RPBE//rev-vdW-DF2 run on CH2C(N)NC on the Al/Ru-terminated (110) surface of RuAl (remark: the same calculation in rev-vdW-DF2 missed its lab check) finished: formation energy taking CH4(g), NH3(g) and H2(g) as reference states = 5.79 eV
DD-RSH-CAM run on α-tin(II) oxide [P4/nmm], interstitial tantalum atom (Ta_i) (remark: an unsure finite-size correction; a lower state may be missing; a charge may not be stable; this method missed its lab check on levels) finished: ZPL energy for hole capture by the +1 charge state = 0.35 eV
r2SCAN on r2SCAN+rVV10 geometries run on hydroxylated monoclinic ZrO2(-111), with 4.5 bridging OH per nm², surface O atom (bonded to 3 Zr, and to Si of the adsorbate; 0.9 Å below the adsorbate-free surface's top heavy atom) beside intact adsorbed Si2H6, coverage 0.75 per nm² (remark: a bond of the surface opens) finished: ground-state q_Bader(O) = -1.46 e, Bader charge on O in the core-hole state, including the charge of the hole = -0.90 e
RPBE on r2SCAN+rVV10 geometries run on ferroelectric Pca2_1 HfO2(001) film sandwiched between V-terminated VN(111) electrodes under short-circuit conditions, thickness: 8 cation planes, electrodes: VN (B1) strained to the film, model: abrupt single-domain, P reference: cubic fluorite (remark: not checked against measurements) finished: out-of-plane E-field in the film (negative if depolarizing) = 2.8 MV/cm
LAK on r2SCAN geometries run on a-InGaO (In:Ga = 1:2), O atom (bonded to 4 In; 3.49 Å from the defect) at an O vacancy (charge +2; the missing O was bonded to 2 In and 1 Ga; nearest metals Ga at 2.2 Å, In at 2.5 Å, Ga at 2.5 Å, In at 2.9 Å and In at 3.5 Å) (remark: such values missed their lab check; a learned potential made the glass) finished: C_Q (e²qQ/h) of ¹⁷O = -2.32 MHz
CCSD(T)//ωB97X-D3(BJ) run on electron-induced ion-pair dissociation of gaseous W(CO)3(NH3) into NH3⁺ and W(CO)3⁻ (remark: not checked against measurements) finished: Eth (thermochemical, 0 K) = 9.86 eV
DFT (r2SCAN) run on a-GaZnO (Ga:Zn = 5:1), Ga atom (bonded to 5 O; 3.87 Å from the defect) at an O vacancy holding two H (charge +2; as one H on metal and a hydroxyl; the missing O was bonded to 3 Ga; nearest metals Ga at 1.6 Å, Ga at 2.6 Å, Ga at 3.0 Å, Ga at 3.3 Å and Ga at 3.3 Å) (remark: such values missed their lab check; a learned potential made the glass) finished: ⁷¹Ga NMR quadrupolar coupling parameter C_Q = -28.3 MHz, quadrupole asymmetry parameter η = 0.51
DD-PBE0 on HSE06 geometries run on 4H-carborundum, sulfur-titanium pair (S_C–Ti_Si), 4H host, +1 charge state, spin-1/2 center at quasi-cubic C and Si sites, symmetry close to Cs (remark: not fully relaxed) finished: summed spin population Σρ(C) = 0.13 electrons, summed spin population Σρ(S) = 0.03 electrons, summed spin population Σρ(Si) = 0.14 electrons, summed spin population Σρ(Ti) = 0.70 electrons
r2SCAN+rVV10 on rev-vdW-DF2 geometries run on bare rutile TiO2(110), ordered monolayer of the amine C6H7N (R-NH2 → RNH2*, R = phenyl), 3.49 molecules per nm², 2 per cell (remark: this kind of calculation missed its lab check; sensitive to the slab's thickness; such changes were mostly too negative) finished: work function shift ΔΦ on coating (vacuum-level step, excluding band bending) = -1.87 eV
r2SCAN-D4/SMD//B3LYP-D4 with no outer waters run on aqueous conversion of [Cu(C6H5N3)2(H2O)]⁺ (T-shaped, singlet, ligand bound by 2 ring N, protonated at ring N ×2) to [Cu(C6H5N3)2]⁺ (linear, singlet, ligand bound by 2 ring N, protonated at ring N ×2), balanced by liquid water; ligand, in any protonation state: benzotriazole (remark: not checked against measurements) finished: ΔG° at 25 °C = -1.1 kJ/mol
B3LYP-D4/C-PCM with 12 explicit outer waters run on aqueous [Zn(NO3)3(H2O)3]⁻, octahedral, singlet, ligand bound by 3 O; ligand, in any protonation state: nitrate finished: mean Zn–O_ligand bond distance = 2.194 Å, mean bond length ⟨Zn–Ow⟩ = 2.074 Å, no. of H-bonds donated to outer H₂O = 3, total number of HBs accepted from the outer solvating waters = 10
RPBE ΔSCF on r2SCAN+rVV10 geometries run on pristine Ta(110), O atom (in C4O4W; bonded to C) of the adsorbed product of the step W(CO)5* → W(CO)4* + CO* (earlier: W(CO)6 dissociates at its bond to CO), at a coverage of 0.81/nm² (remark: its lab check passed, but had no case like this; the product may have lower forms; a charge-transfer final state, so the main line may lie higher) finished: binding energy of the O 1s photoemission line (zero at the Fermi level, calibrated using one measured line) = 531.97 eV
PBE0-D3(BJ) on r2SCAN+rVV10 geometries run on amorphous GeSe2, reaction Ge-Se + HF → Ge-F + H-Se of one molecule with one Ge-Se bond, at one 2.38 Å bond picked as typical, with the attacked Ge bonded to 4 Se, and the leaving Se to 2 Ge at an angle of 80° to the bond (remark: a learned potential made the glass) finished: calculated gamma-point energy gap of the simulation cell before exposure to the molecule = 2.39 eV, calculated Γ–Γ gap of the periodic cell at the reactant-complex geometry = 2.38 eV, calculated gamma-point energy gap of the simulation cell at the TS geometry = 2.34 eV, calculated Γ-point band gap of the product supercell = 2.41 eV
B2GP-PLYP-D3(BJ)//ωB97X-D3(BJ) run on gaseous MoCl3(NCMe), name: (acetonitrile)trichloromolybdenum (remark: not checked against measurements) finished: vertical detachment energy of the rearranged negative ion = 3.02 eV
HISS run on Ga on Hf's site near the interface of amorphous HfO2 on amorphous In3GaZn2O8, 5.8 Å into the amorphous HfO2 from interface 2, at a site bonded to 6 O (remark: one site in one model; involves a charge at which the stack's own anions bond to each other; the same calculation in HSE06 missed its lab check) finished: Hubbard U of the defect level, U_eff, with q = 0 as the middle charge state = -0.61 eV
LAK with a full core hole on r2SCAN geometries run on amorphous In-Ga-Zn oxide (In:Ga:Zn = 5:1:3), O atom (neighbours Zn at 1.99 Å (which has 4 O), In at 2.21 Å (5 O), In at 2.26 Å (6 O), In at 2.35 Å (6 O)), defect-free, quenched sample 6, 1 eV broadening, energy scale calibrated to ZnO's measured peak (remark: not checked against measurements; a learned potential made the glass) finished: O K-edge σ_abs at peak 1 of 3 = 1.07 Mb, O K-edge XAS intensity at the top of peak 2 of 3 (as a cross section) = 0.73 Mb, σ_peak (O K-edge XAS, peak 3 of 3) = 0.37 Mb
DFT (r2SCAN) run on a-InGaO (In:Ga = 1:1), Ga atom (bonded to 4 O; 3.76 Å from the defect) at interstitial H (charge -1; as a hydroxyl; nearest metals Ga at 2.3 Å, In at 2.6 Å, In at 2.7 Å, Ga at 2.7 Å and Ga at 2.7 Å) (remark: such values missed their lab check; a learned potential made the glass; metals trap two of the electrons, and in HSE06 such forms are almost never as stable as charge +1; includes a lasting rearrangement of the glass; the sign means little, as η is near 1) finished: ⁷¹Ga NMR quadrupolar coupling parameter C_Q = 10.7 MHz, quadrupole asymmetry parameter η = 0.96
r2SCAN molecular dynamics run on amorphous InGaZnO4 slab, bare before O was replaced by 2 F at 3.4 per nm², recoil ejection of GaF from the surface, kick along the outward normal to the group GaF as a whole with ligands that it shared with its neighbours, which has 2 Ga-O, 2 Ga-F and 1 F-Zn bonds to the surface and whose Ga lies 1.52 Å below the highest atom, 1.16 nm² cell at 0 K, one trajectory after a recoil of 14.89 eV (remark: a learned potential made the glass) finished: off-normal angle of the GaF3 trajectory as it gets clear of the surface = 67 °, in-plane translational energy of GaF3 on leaving the surface = 1.45 eV, kinetic energy of GaF3 in its center-of-mass frame as it clears the surface = 2.43 eV, slab kinetic energy at the moment of GaF3 escape = 1.55 eV, largest substrate-atom displacement u_max at the instant the emitted GaF3 gets clear = 0.89 Å
hybrid DFT (HSE06) run on zircon-type ZrSiO4, hydrogen-hydrogen pair (H_i–H_i), charge -1, spin 1/2, about C1 symmetry, nucleus: Si with 4 O at 1.61 to 1.64 Å, 3.69 Å from the atom with the most spin (remark: this charge is never the stable one) finished: local spin population from Voronoi analysis = 0.004 electrons, atomic p spin population ρp (PAW sphere) = 0.001 electrons, d-orbital spin population in the atom's PAW sphere = 0.001 electrons
rev-vdW-DF2 run on bare Ru(0001) surface, band of the bend of CH bonded to two C and two Ru (mixed with the bend of CH bonded to two C and Ru; the higher in wavenumber of 2 such; one mode per cell) at the reacting site after the step RuCp2 → Ru(C5H5)* + C5H5*, supercell cross-section 1.0 nm² (remark: not checked against measurements; the product may have lower forms) finished: IIR per cell (E ⊥ surface) = 0.1 km/mol
TASK run on interstitial H near Si3N4 on polar GaN faces, z = 5.0 Å into the a-Si3N4 from interface 1, GaN Ga face (0001) against amorphous Si3N4, coordination 1 N (q = +1) and 1 Si (q = -1) (remark: one site in one model; its depth differs with its charge; the same calculation in HSE06 missed its lab check) finished: Hubbard U of the defect level, U_eff, with q = 0 as the middle charge state = -3.33 eV
hybrid DFT (HSE06) run on InAlP2 [P-4m2], F on P's site finished: (+2/0) CTL above the VBM = 0.70 eV, (+2/0) CTL below the CBM = 1.56 eV
harmonic transition-state theory on RPBE//rev-vdW-DF2 run on reaction TiCp2(NH)* → TiCp(NH)* + (Cp)* on N/Ti-terminated TiN(100) finished: 200 °C forward rate constant, log10(k/s⁻¹) = 12.0, 300 °C forward rate constant, log10(k/s⁻¹) = 12.3, 400 °C forward rate constant, log10(k/s⁻¹) = 12.5, log10 of the reverse rate coefficient in s⁻¹ per surface site at 300 °C, for unit coverages of the reacting species = 9.7
transition-state theory on rev-vdW-DF2//r2SCAN+rVV10 run on Ge(111), with one H on each top Ge atom, etch step (*Ge)SiCl3 + HF(g) + H2O(g) → *GeH + H2O(g) + SiCl3F(g) (HF breaking the last Si-Ge back bond, with H2O as the proton's relay), 1.25 nm² cell (remark: r2SCAN+rVV10 missed its lab check on barriers) finished: decadic logarithm of the barrier-crossing rate constant in s⁻¹ from the adsorbed state at 25 °C = -14.5, decadic logarithm of the barrier-crossing rate constant in s⁻¹ from the adsorbed state at 250 °C = -4.0, decadic logarithm of the barrier-crossing rate constant in s⁻¹ from the adsorbed state at 600 °C = 1.5
rev-vdW-DF2 on r2SCAN+rVV10 geometries run on GeS2 in non-crystalline form, one triplet O2 molecule, at one cell's bottleneck, in a ring of 9 Ge and 9 S atoms, centred 2.48 Å from the nearest atom of the undisturbed glass, closest contact O to S 3.00 Å (remark: not checked against measurements; a learned potential made the glass; the search can miss sites where the gas takes an electron or reacts; the top is approximate, as no saddle converged) finished: percolation barrier for permeation through the glass, measured from the free gas = 0.13 eV, activation energy for diffusion, from the most stable site to the top of the easiest path through the glass = 0.38 eV
HISS + transition-state theory with r2SCAN prefactors run on H interstitial in amorphous In-W-O (In:W = 14:1), mean of the samples (remark: a learned potential made the glass; the activation energy is too high, to judge by measurements on In-Ga-Zn oxides) finished: base-10 logarithm of the defect diffusivity in cm²/s at 100 °C, Fermi energy at the conduction band edge, with trapping at charge -1 = -19.6, base-10 logarithm of the defect diffusivity in cm²/s at 200 °C, Fermi energy at the conduction band edge, with trapping at charge -1 = -15.8, base-10 logarithm of the defect diffusivity in cm²/s at 300 °C, Fermi energy at the conduction band edge, with trapping at charge -1 = -13.3, base-10 logarithm of the defect diffusivity in cm²/s at 400 °C, Fermi energy at the conduction band edge, with trapping at charge -1 = -11.5
r2SCAN+rVV10 run on fluorinated beta-phase Ga2O3(010) carrying 2.9 on-top F and 8.7 bridging F per nm², etch step HCl(g) → Cl (on 1 Ga) + H (on 1 O) (HCl splitting its H-Cl bond, starting over Ga and O), supercell cross-section 1.37 nm² (remark: the surface is metastable, as it has a lower form) finished: chlorine–hydrogen separation in the transition state for the bond that breaks = 1.45 Å, lower bound on the imaginary frequency of the transition state = 563 cm^-1
RPBE//rev-vdW-DF2 run on SiIOC(CH3)(CHC(CH3)(O)) adsorbed on Ni/Si-terminated NiSi(010) (axes b < a < c) (remark: the same calculation in rev-vdW-DF2 missed its lab check) finished: E_f vs. CH4(g), H2O(g), SiH4(g), HI(g) and H2(g) = 4.01 eV
transition-state theory with Eckart tunneling on PBE0-D3(BJ)//ωB97X-D3(BJ) run on gas-phase reaction Hf(CH3O)3Cp + SiH(OSiH3)3 → Hf(Si(OSiH3)3)(CH3O)3 + CpH, second reactant: a molecular model of a hydride; surface modeled: silica (remark: not checked against measurements; another of the model's groups binds in the highest saddle, which may lie too low) finished: log10 k at 100 °C (high-pressure limit, k in cm³ molecule⁻¹ s⁻¹) = -49.3, log10 k at 200 °C (high-pressure limit, k in cm³ molecule⁻¹ s⁻¹) = -42.4, log10 k at 300 °C (high-pressure limit, k in cm³ molecule⁻¹ s⁻¹) = -37.9, log10 k at 400 °C (high-pressure limit, k in cm³ molecule⁻¹ s⁻¹) = -34.7
a collision-limit estimate on ωB97M(2)//PBE0-D3(BJ) run on gas-phase reaction AlMeCl2(thf) → AlMeCl2 + THF, thf: tetrahydrofuran (remark: not checked against measurements) finished: log10 of the upper limit to the high-pressure-limit rate constant (s⁻¹) at 200 °C = 4.7, log10 of the upper limit to the high-pressure-limit rate constant (s⁻¹) at 300 °C = 7.2, log10 of the upper limit to the high-pressure-limit rate constant (s⁻¹) at 400 °C = 8.9
r2SCAN+rVV10 run on polar Pca2₁ phase of HfO2 with 6.25 cat.% Y and compensating vacancies on 1.56% of O sites, (111) film with εxx = εyy = +1% in the film plane, one Hf30Y2O63 SQS supercell, all polar units switched together via the tetragonal phase (remark: the tetragonal structure is distorted) finished: average anion displacement during polarization switching, measured against the cations = 0.518 Å, anion effective charge Z_eff averaged over its displacement = -1.94 e
r2SCAN+rVV10 run on hydroxylated α-Al2O3(0001), with 15.3 bridging OH per nm², reaction O-H* + InCp → O-In* + CpH (first ligand exchange), slab area 1.37 nm² per cell finished: In–O interatomic distance for the new bond in the product structure = 2.39 Å